Simulation summary

Formula	Symmetry	Theory	Electron band mass [m₀]
Sr4SeS3	#221	GGA-PBEsol	0.39